amorphous indium zinc oxide with an atomic In:Zn ratio of 2:1, In atom (bonded to 6 O at 2.03 to 2.32 Å), sample 1, generated by quenching, no defect introduced
functional: r2SCAN meta-GGA
remark: such values missed their lab check, which had only other elements; a learned potential made the glass
nuclear quadrupole interaction constant C_Q(¹¹⁵In): -247 MHz
asymmetry parameter of the nuclear quadrupole interaction: 0.41

amorphous indium zinc oxide with an atomic In:Zn ratio of 1:2, In atom (bonded to 5 O; 3.27 Å from the defect) at an O vacancy (charge +2; the missing O was bonded to 3 In and 1 Zn; nearest metals In at 2.3 Å, Zn at 2.5 Å, In at 2.7 Å, In at 3.2 Å and In at 3.3 Å)
functional: LAK on r2SCAN geometries
remark: such values missed their lab check, which had only other elements; a learned potential made the glass
nuclear quadrupole interaction constant C_Q(¹¹⁵In): 225 MHz

amorphous InGaZnO₄ quenched at 270 K/ps, In atom (bonded to 5 O at 2.10 to 2.30 Å), sample 5, generated by quenching, no defect introduced
functional: HSE06 on r2SCAN geometries
remark: such values missed their lab check, which had only other elements; a learned potential made the glass
nuclear quadrupole interaction constant C_Q(¹¹⁵In): 212 MHz

amorphous indium gallium zinc oxide with an atomic ratio of In:Ga:Zn = 4:1:1, In atom (neighbours O at 2.11, 2.15, 2.17, 2.21 and 2.27 Å; nearest metal Ga at 3.29 Å; 2.17 Å from the defect) at an O vacancy (charge +2; the missing O was bonded to 3 In and 1 Ga; nearest metals In at 2.2 Å, Ga at 2.2 Å, In at 2.4 Å, In at 2.7 Å and Zn at 3.0 Å)
functional: HSE06 on r2SCAN geometries
remark: such values missed their lab check, which had only other elements; a learned potential made the glass; includes a lasting rearrangement of the glass
nuclear quadrupole interaction constant C_Q(¹¹⁵In): -138 MHz
asymmetry parameter of the nuclear quadrupole interaction: 0.32

amorphous In-Ga oxide (In:Ga = 2:1), In atom (bonded to 6 O; 3.59 Å from the defect) at an O vacancy (charge 0; the missing O was bonded to 4 In; nearest metals In at 1.9 Å, In at 2.1 Å, In at 2.2 Å, In at 2.6 Å and In at 3.6 Å)
functional: r2SCAN meta-GGA
remark: such values missed their lab check, which had only other elements; a learned potential made the glass; it may ionize in a larger cell
nuclear quadrupole interaction constant C_Q(¹¹⁵In): -131 MHz
asymmetry parameter of the nuclear quadrupole interaction: 0.27

amorphous In-Ga-Zn oxide (In:Ga:Zn = 1:2:1), In atom (bonded to 5 O; 3.66 Å from the defect) at an O vacancy holding one H (charge +1; as H on metal; the missing O was bonded to 1 In, 2 Ga and 1 Zn; nearest metals Ga at 1.8 Å, In at 2.0 Å, Ga at 2.5 Å, Zn at 2.6 Å and Ga at 3.7 Å)
functional: HSE06 on r2SCAN geometries
remark: such values missed their lab check, which had only other elements; a learned potential made the glass
nuclear quadrupole interaction constant C_Q(¹¹⁵In): -325 MHz

amorphous indium gallium zinc oxide with an atomic ratio of In:Ga:Zn = 1:1:4, In atom (bonded to 5 O; 3.58 Å from the defect) at an O vacancy holding two H (charge 0; as two H on metals; the missing O was bonded to 1 Ga and 2 Zn; nearest metals Zn at 1.8 Å, Zn at 1.9 Å, Ga at 2.4 Å, Zn at 3.3 Å and Ga at 3.3 Å)
functional: HSE06 on r2SCAN geometries
remark: such values missed their lab check, which had only other elements; a learned potential made the glass
nuclear quadrupole interaction constant C_Q(¹¹⁵In): -245 MHz

amorphous indium gallium zinc oxide with an atomic ratio of In:Ga:Zn = 10:1:1, In atom (bonded to 6 O; 3.59 Å from the defect) at interstitial H (charge -1; as H on metal; nearest metals In at 1.9 Å, In at 2.2 Å, In at 2.5 Å, In at 3.4 Å and In at 3.6 Å)
functional: HSE06 on r2SCAN geometries
remark: such values missed their lab check, which had only other elements; a learned potential made the glass; usually not the lowest form at this charge; includes a lasting rearrangement of the glass; the sign means little, as η is near 1
nuclear quadrupole interaction constant C_Q(¹¹⁵In): -60 MHz

amorphous indium gallium oxide with an atomic In:Ga ratio of 1:1, In atom (bonded to 6 O; 3.53 Å from the defect) (the higher in coupling of 2 such) at interstitial H (charge -1; as H on metal; nearest metals Ga at 1.6 Å, In at 1.8 Å, Ga at 3.3 Å, In at 3.3 Å and In at 3.5 Å)
functional: r2SCAN meta-GGA
remark: such values missed their lab check, which had only other elements; a learned potential made the glass; usually not the lowest form at this charge; includes a lasting rearrangement of the glass
nuclear quadrupole interaction constant C_Q(¹¹⁵In): 77 MHz
asymmetry parameter of the nuclear quadrupole interaction: 0.61

amorphous indium gallium zinc oxide with an atomic ratio of In:Ga:Zn = 3:1:2, In atom (bonded to 5 O; to 6 O without the defect; 2.95 Å from the defect) at interstitial H (charge -1; as a hydroxyl; nearest metals In at 2.3 Å, In at 2.4 Å, In at 2.4 Å, In at 2.8 Å and In at 2.9 Å)
functional: HSE06 on r2SCAN geometries
remark: such values missed their lab check, which had only other elements; a learned potential made the glass; it may ionize in a larger cell; metals trap two of the electrons, and in HSE06 such forms are almost never as stable as charge +1
nuclear quadrupole interaction constant C_Q(¹¹⁵In): 282 MHz

amorphous In₂O₃ (a-In₂O₃), In atom (bonded to 6 O at 2.12 to 2.40 Å), sample 1, generated by quenching, no defect introduced
functional: LAK on r2SCAN geometries
remark: such values missed their lab check, which had only other elements; a learned potential made the glass
nuclear quadrupole interaction constant C_Q(¹¹⁵In): -180 MHz

amorphous indium gallium zinc oxide with an atomic ratio of In:Ga:Zn = 2:1:1, In atom (bonded to 5 O at 2.11 to 2.22 Å), sample 1, generated by quenching, no defect introduced
functional: r2SCAN meta-GGA
remark: such values missed their lab check, which had only other elements; a learned potential made the glass
nuclear quadrupole interaction constant C_Q(¹¹⁵In): 254 MHz
asymmetry parameter of the nuclear quadrupole interaction: 0.34

amorphous indium gallium zinc oxide with an atomic ratio of In:Ga:Zn = 5:1:6, In atom (bonded to 4 O; 1.78 Å from the defect) at an O vacancy (charge +2; the missing O was bonded to 4 In; nearest metals In at 1.8 Å, In at 2.2 Å, In at 2.2 Å, In at 2.8 Å and In at 3.6 Å)
functional: LAK on r2SCAN geometries
remark: such values missed their lab check, which had only other elements; a learned potential made the glass; includes a lasting rearrangement of the glass
nuclear quadrupole interaction constant C_Q(¹¹⁵In): -278 MHz

amorphous In-Ga-Zn oxide (In:Ga:Zn = 1:3:2), In atom (with a share of the trapped electrons; neighbours O at 2.27, 2.31, 2.38 and 2.49 Å; nearest metal Ga at 2.88 Å; 3.28 Å from the defect) at an O vacancy holding one H (charge -1; as H on metal; the missing O was bonded to 3 Ga and 1 Zn; nearest metals Ga at 2.0 Å, Ga at 2.2 Å, Ga at 2.4 Å, Zn at 2.4 Å and Ga at 3.0 Å)
functional: r2SCAN meta-GGA
remark: such values missed their lab check, which had only other elements; a learned potential made the glass; it may ionize in a larger cell; metals trap two of the electrons, and in HSE06 such forms are almost never as stable as charge +1; includes a lasting rearrangement of the glass; the sign means little, as η is near 1
nuclear quadrupole interaction constant C_Q(¹¹⁵In): 158 MHz
asymmetry parameter of the nuclear quadrupole interaction: 0.80

amorphous indium gallium zinc oxide with an atomic ratio of In:Ga:Zn = 2:1:2, In atom (bonded to 6 O at 2.09 to 2.33 Å), sample 2, generated by quenching, no defect introduced
functional: r2SCAN meta-GGA
remark: such values missed their lab check, which had only other elements; a learned potential made the glass
nuclear quadrupole interaction constant C_Q(¹¹⁵In): -202 MHz
asymmetry parameter of the nuclear quadrupole interaction: 0.89

amorphous indium gallium zinc oxide with an atomic ratio of In:Ga:Zn = 4:2:3, In atom (bonded to 5 O at 2.07 to 2.37 Å), sample 4, generated by quenching, no defect introduced
functional: r2SCAN with semicore states
remark: such values missed their lab check, which had only other elements; a learned potential made the glass
nuclear quadrupole interaction constant C_Q(¹¹⁵In): -137 MHz